First-principles data

ordered Ba0.5Sr1.5Zn (C2/m, monoclinic) | DFT (r2SCAN) | states at Fermi level 0.69 per eV per atom | unenhanced Sommerfeld coefficient 4.89 mJ/(mol K²)